First-principles data

crystal & symmetry & system & theory & remark & result & measured \\
\hline
Sn$_{2}$Ge$_{5}$C & No. 160 & - & DFT-HSE06 & - & E$_{f}$ 0.48 eV per atom & - \\
Cu$_{2}$YGaSe$_{4}$ & No. 121 & - & DFT-r2SCAN & - & mean atomic volume 24.0 A^3/atom & - \\
CaZrPbO$_{5}$ & No. 2 & +2.4% uniaxial strain along [100], other dimensions held & r2SCAN+rVV10 & - & strain energy per atom 5.304 meV atom⁻¹; longitudinal stress in uniaxial tension (+) or compression (−) 4.942 GPa & - \\
Fr$_{3}$HCl$_{2}$ & No. 164 & - & DFT-HSE06 & - & mean atomic volume 42.9 A^3/atom & - \\
Mg2ScAg & P4mm & - & PET-OMat-S (machine-learned potential) & - & E$_{f}$ -0.15 eV per atom & - \\
A15 Nb3Sn & Pm-3n & -1% uniaxial strain along [111] & DFT-r2SCAN & - & density of electronic states g(E) within roughly 0.2 eV on either side of the Fermi level 1.367 states/eV per atom; strain energy per atom 0.601 meV atom⁻¹; longitudinal stress in uniaxial tension (+) or compression (−) -0.786 GPa & - \\
Cs$_{2}$VI$_{3}$F & No. 71 & +3% uniaxial strain along [010], other dimensions held & DFT-r2SCAN & - & lowest zone-center optical phonon frequency (negative if imaginary) -38.27 1/cm & - \\
YGaSe$_{2}$ & No. 6 & - & mBEEF & doubtful & effective mass of electrons 0.12 m_e & - \\
AgGa3As2Se2 & P-4m2 & - & SCAN & - & mean atomic volume 23.7 A^3/atom & - \\
ScAlCO & No. 166 & - & DFT (LDA) & - & E$_{f}$ -1.92 eV per atom & - \\
VCo$_{3}$Al$_{2}$ & No. 123 & - & DFT-PBEsol & - & magnetic moment per atom 0.35 μB per atom & - \\
Co$_{2}$B & No. 140 & - & DFT-r2SCAN & - & density 8.289 g/cm3; ⟨d$_{NN}$⟩ 2.116 Å; a 4.920 Å; lattice parameter c 4.260 Å; average distance from Co to its 15 nearest neighbors 2.452 Å & density 8.05 g/cm³ (tetragonal), a = 5.016, c = 4.221 Å (C16 type) \\